First-principles data

| crystal | space group | theory | remark | result |
|---|---|---|---|---|
| Mg₃CuAu₂ | #65 | r²SCAN | metallic, and in good metals electrons carry most of the heat | ratio of bulk modulus to shear modulus 2.48; compressional wave velocity 3.90 km/s; transverse wave speed cT 2.00 km/s; Debye velocity 2.24 km/s; Debye temperature TD 260 K; minimum lattice thermal conductivity 0.67 W/m·K |
| C₁₃H₁₂O₅ | #4 | r2SCAN+rVV10 | - | computed direct gap Eg^dir 3.85 eV |
| AgHgSI | Pmma | r2SCAN+rVV10 shifted to the HSE06 gap | - | refractive index n along [100] at λ = 589 nm 2.66; nb(589 nm) 2.52; n (E ∥ c, λ = 589 nm) 2.71 |
| RaMn(PO4)F2 | P21/c | r2SCAN+U | - | mean Ra Bader volume 27.1 Å³; mean Mn Bader volume 7.7 Å³; mean P Bader volume 2.8 Å³; mean O Bader volume 14.8 Å³; mean F Bader volume 13.2 Å³ |
| Cu₃Zn₁₃ | #38 | r²SCAN | - | ρλ along the worst axis 10.7 ×10⁻¹⁶ Ω m² |
| Ba₂In₂Al | #12 | r²SCAN | - | σ_abs/V for a small spherical nanoparticle in water at λ = 400–700 nm 17 μm²/μm³; σ_abs/V for a small spherical nanoparticle in water at λ = 700–1350 nm 6.5 μm²/μm³ |
| SrPd3S4 | Pm-3n | r²SCAN | - | solar-weighted absorptance of an optically thick sample 58 %; luminous transmittance of a 10 nm thick film 34 %; average interband dielectric loss factor ε″ over the 800–2500 nm band 12 |
| C₂₄H₂₂K₂O₁₂P₄ | #2 | r2SCAN+rVV10 | - | main component Vzz of the EFG tensor at K -1.96 ×10²¹ V/m²; EFG asymmetry parameter η at the K site 0.91; size of the K NMR quadrupolar coupling CQ 2.86 MHz; highest zero-field quadrupole resonance frequency of the K nuclei 1.62 MHz |